DFT results

Compound & System & Method & Remark & Quadrupole coupling C_Q of ⁷¹Ga [MHz] & Field-gradient asymmetry η \\
\hline
InGaZnO$_{4}$ (amorphous, quench rate = 3 K/ps) & Ga atom (bonded to 4 O; to 5 O without the defect; 2.44 Å from the defect) at an O vacancy (charge +2; the missing O was bonded to 1 In and 2 Ga; nearest metals Ga at 2.4 Å, Zn at 2.7 Å, Ga at 2.7 Å, In at 2.8 Å and Zn at 2.8 Å) & r2SCAN meta-GGA & such values missed their lab check; a learned potential made the glass; the sign means little, as η is near 1 & -14.0 & 0.94 \\